DFT results

| Formula | Space group | Case | Functional | Remark | Result |
|---|---|---|---|---|---|
| amorphous mixed oxide of indium, gallium and zinc in the atomic proportions 4:1:1 | - | In atom (bonded to 6 O; 3.69 Å from the defect) at an O vacancy holding one H (charge +1; as H on metal; the missing O was bonded to 3 In; nearest metals In at 2.1 Å, In at 2.2 Å, In at 2.9 Å, In at 3.7 Å and In at 3.7 Å) | DFT (r2SCAN) | such values missed their lab check, which had only other elements; a learned potential made the glass | ¹¹⁵In C_Q 307 MHz; η (EFG) 0.86 |
| amorphous ternary oxide containing gallium and zinc in a mole ratio of 1 to 5 | - | Ga atom (bonded to 4 O at 1.83 to 1.87 Å), defect-free quenched configuration #4 | HSE06 on r2SCAN geometries | such values missed their lab check; a learned potential made the glass | NQCC C_Q for Ga-71 -16.0 MHz |
| reaction Ti(CH3)2Cp2* → Ti(cyclo[CCHCHCHCH])(CH3)2(Cp)* + H* on Si-terminated C54-TiSi2(111) precovered with 2.8 (Cp) per nm² | - | simulation cell of 1.82 nm² in the surface plane | RPBE//rev-vdW-DF2 | the surface itself rearranges | transition-state energy referenced to the vapour-phase reactant 3.53 eV; change in apparent activation energy relative to the clean surface, both measured from the gas phase 1.58 eV |
| SiO₂ on Si₀.₇₅Ge₀.₂₅(110) pseudomorphic to Si | - | Si atom (bonded to 1 B at 2.07 Å, 2 Si at 2.35 to 2.36 Å and 1 Ge at 2.45 Å; bonded to the added B; 0.8 Å into the Si0.75Ge0.25 from the interface) at a Si dangling bond (backed by two O and one Si) with B in place of the Si (charge 0; 1.1 Å into the amorphous SiO2 from the interface) in a stack | r2SCAN ΔSCF on HSE06 geometries | atoms' shifts narrowly missed their lab check; one small model of the interface; the frozen core made Si's shifts 12% too large in test molecules | Si 2p core-level shift (CLS) from the mean binding energy inside the Si₀.₇₅Ge₀.₂₅ in the absence of the defect -0.13 eV |
| gas-phase dissociative ionization e⁻ + Hf(OMe)4(py) → Hf(OMe)3(py)⁺ + OCH3 + 2 e⁻ | - | py: pyridine | ωB97M-V//ωB97X-D3(BJ) | not checked against measurements | thermochemical onset at 0 K 8.85 eV |
| interstitial O near the interface of SiO2 on 4H-SiC(1-100) | - | 0.1 Å into the amorphous SiO2 from interface 2, bonded to 1 C + 2 Si at charge +2, bonded to 2 Si at charge -2, Fermi level at the VBM of 4H-SiC, against O2 molecules | hybrid DFT (HSE06) | one site in one model; its rebonding leaves an atom further out short of a bond; its depth differs with its charge; not checked against measurements | E^f (q = -1) 2.12 eV; E^f (q = -2) 4.28 eV |
| TaSi₂ | P6₂22 | unsupported nanowire of diameter 0.97 nm with its axis along [101̄0], made, 42-atom Ta₁₄Si₂₈ repeat unit | DFT (r2SCAN) | - | proportion of bulk bonds up to 3.13 Å long missing from the unrelaxed as-cut structure 23 %; ratio of undercoordinated to total atoms Nuc/N_tot for the ideal bulk truncation 71 % |
| Al(CH3)2Cl adsorbed on Al/Sc-terminated Al3Sc(111) precovered with 8.6 CH3 per nm² | - | 1.16 nm² cell | r2SCAN+rVV10//rev-vdW-DF2 | the same calculation in rev-vdW-DF2 missed its lab check on clean surfaces | Ead (negative = bound) -0.69 eV |
| beta-Ga₂O₃ | C2/m | V_Ga-F_O, with the Ga site 4-coordinated by O (⟨d⟩ = 1.84 Å) and the O site 3-coordinated by Ga (⟨d⟩ = 1.91 Å), net spin moment 1 μ_B at q = -1, 0 μ_B at q = -2, q = -2 metastable | DD-r2SCAN | the host also self-traps holes; such barriers missed their lab check, and real ones can be far lower | activation barrier for capture of a hole at charge -2, Marcus model 0.54 eV |
| an extra Co atom in amorphous SiOₓ with x = 1.5 | - | charge +1, mean over cells | DD-PBE0 on r2SCAN geometries | not checked against measurements; the glass is a bond-switching model; an electronic state is unsure | effective migration barrier over 10 Å, measured from the lowest site 1.37 eV |
| GaSb | F4̄3m | Na_i at a (110) anti-phase boundary (APB), charge state +1, relative to its most stable bulk site | r2SCAN (VASP) | not checked against measurements | segregation energy at a site with 1 gallium and 3 antimony neighbours, 1.1 Å from the fault centre 0.154 eV; segregation energy at a site with 3 gallium and 1 antimony neighbours, 1.1 Å from the fault centre 0.053 eV; segregation energy at a site with 4 gallium and 6 antimony neighbours, 3.2 Å from the fault centre -0.048 eV; site energy at 3.3 Å from the fault center with 4 Sb neighbors 0.428 eV; site energy at 5.4 Å from the fault center with 4 Sb neighbors 0.284 eV; site energy at 5.4 Å from the fault center with 4 Ga neighbors 0.013 eV |
| alpha-Al2O3 | - | Bi atom occupying an Al lattice site, total spin moment of 0 μB in the +2 charge state and 1 μB in the +1 charge state | hybrid DFT (HSE06) | - | (+/2+) charge transition level above the VBM 2.53 eV; (+/2+) charge transition level below the CBM 5.59 eV |
| amorphous mixed oxide of indium, gallium and zinc in the atomic proportions 1:2:1 | - | O atom (bonded to 2 Ga and 1 Zn; 3.93 Å from the defect) at interstitial H (charge -1; as a hydroxyl; nearest metals Zn at 2.5 Å, Zn at 2.5 Å, Ga at 2.6 Å, Ga at 2.6 Å and Ga at 2.9 Å) | HSE06 on r2SCAN geometries | such values missed their lab check; a learned potential made the glass; metals trap two of the electrons, and in HSE06 such forms are almost never as stable as charge +1; includes a lasting rearrangement of the glass | ¹⁷O quadrupole coupling constant (C_Q) 5.89 MHz |
| amorphous mixed oxide of indium, gallium and zinc in the atomic proportions 1:3:6 | - | O atom (bonded to 1 In and 3 Zn at 1.93 to 2.19 Å), defect-free quenched configuration #8 | DFT (r2SCAN) | such values missed their lab check; a learned potential made the glass | ¹⁷O quadrupole coupling constant (C_Q) 1.74 MHz; η (EFG) 0.67 |
| HfZrO4 | Pc | F on O's site next to La on Hf's site, an ordered alloy, in its lowest form at each charge | DD-r2SCAN | not checked against measurements | V_rel (q = 0) 13.7 Å^3; dE_f/dε for biaxial strain in the (001) plane, tension positive, q = 0 -264 meV/%; strain derivative of the defect formation energy under uniaxial tension along [100], charge state 0 -71 meV/% |
| (1̄11) facet of monoclinic HfO₂ hydroxylated to 2.3 terminal and 2.3 bridging OH sites per nm² | - | band of the Hf-O stretch of OH bonded to Hf (mixed with the motion of the slab's own bonds; torsion of OH bonded to Hf; one mode per cell) at the reacting site before the step O-H* + ZrCl4 → O-ZrCl3* + HCl, lateral cell size 1.3 nm² | DFT (PBEsol) | - | ⟨d⟩ of the stretching bonds 2.049 Å |
| TiSi | Pnma | Ga_Si | DFT (r2SCAN) | - | partial charge on gallium from Bader analysis -0.99 e; μ(Ga) 0 μB; Ω_rel 3.0 Å^3; closest Ga-Si contact 2.42 Å; closest Ga-Ti contact 2.58 Å |
| amorphous ternary oxide containing indium and gallium in a mole ratio of 1 to 1 | - | O atom (bonded to 4 In; to 3 In without the defect; 3.18 Å from the defect) at an O vacancy (charge 0; the missing O was bonded to 1 In and 2 Ga; nearest metals Ga at 1.5 Å, Ga at 1.7 Å, In at 2.3 Å, In at 3.5 Å and In at 3.6 Å) | DFT (r2SCAN) | such values missed their lab check; a learned potential made the glass | ¹⁷O quadrupole coupling constant (C_Q) 4.11 MHz; η (EFG) 0.34 |
| clean (0001) surface of β-Si₃N₄ | - | F atom (bonded to Si of the surface; F-surface Si 1.58 Å) of reacted CF4 (split into CF2 (on N) and 2 × F (on Si)), at a coverage of 0.67/nm² | r2SCAN ΔSCF on r2SCAN+rVV10 geometries | not checked against measurements; the surface is metastable, as it has a lower form; other products may be lower | F 1s binding energy shift relative to F bonded to C in gas-phase CF₄ -4.33 eV; ΔBE_initial(F 1s) vs. F bonded to C in CF₄(g) -2.34 eV; final-state contribution to the F 1s core-level shift relative to F bonded to C in gas-phase CF₄ -1.99 eV |
| bixbyite In2O3 | Ia-3 | Mo on In's site next to a vacancy of In, charge +1, spin 1/2, on the In site with 6 O at a mean 2.18 Å and the In site with 6 O at a mean 2.19 Å, about C1 symmetry, nucleus: In with 6 O at 2.13 to 2.22 Å, 4.16 Å from the atom with the most spin | hybrid DFT (HSE06) | this charge is never the stable one; the isotropic part lacks core polarization | A_iso(¹¹⁵In) -17.6 MHz; b(¹¹⁵In) (A∥ = a + 2b) 0.71 MHz |
| 4H-SiC(0001̄):H (one H per top C atom) following adsorption of 6.1 O per square nanometre | - | lateral cell area of 0.98 nm² | r2SCAN+rVV10 | a rebuilt layer, which a real surface needn't reach; from a provisional projection; on the hexagonally stacked one of this polytype's two terraces; this coverage is unstable against its neighbours, or a lower structure was missed | average ICOHP of the intact Si–C back bonds before surface modification (lifted surface Si bonded to 3 added O) -7.27 eV; avg. intact Si-C back-bond ICOHP (after modification, lifted surface Si bonded to 3 added O) -7.90 eV |
| CH3CH(CH3)C(CH3)CH3 adsorbed on Al/Ru-terminated RuAl(110) | - | - | optB88-vdW//rev-vdW-DF2 | the same calculation in rev-vdW-DF2 missed its lab check; some starts fell apart, so it may be short-lived | reaction energy of formation from gaseous CH₄ and gaseous H₂ 3.32 eV |
| HF₂⁻-induced rupture of the Ge–Ge bond in the model germanium cluster GeH(OH)₂-GeH₃ in water with NH₄⁺ present | - | 3 additional explicit water molecules, 1 M preassociated etchant, associative pathway | ωB97M-V/C-PCM//B3LYP-D4 | this method missed its lab check; ωB97M-V's barriers for Ge and SiGe are far above those from measured etch rates | largest free energy barrier at 25 °C measured from the reactants or any preceding minimum 129.9 kJ mol⁻¹; base-10 logarithm of the per-bond Eyring rate in s⁻¹ at 25 °C and a pre-associated etchant concentration of 1 mol L⁻¹ -10.0 |
| amorphous ternary oxide containing gallium and zinc in a mole ratio of 1 to 2 | - | O atom (neighbours Ga at 1.88 Å (which has 3 O), Zn at 1.95 Å (4 O), Zn at 2.01 Å (4 O), Zn at 2.17 Å (4 O); 3.53 Å from the defect) at an O vacancy holding one H (charge 0; as H on metal; the missing O was bonded to 2 Ga and 1 Zn; nearest metals Zn at 1.6 Å, Ga at 1.9 Å, Ga at 2.1 Å, Zn at 3.1 Å and Zn at 3.5 Å) | LAK on r2SCAN geometries | a learned potential made the glass; this form is never the stable one in HSE06 | l = 0 component of the spin population in the atom's PAW augmentation sphere 0.006 electrons; p-orbital spin population in the atom's PAW sphere 0.076 electrons |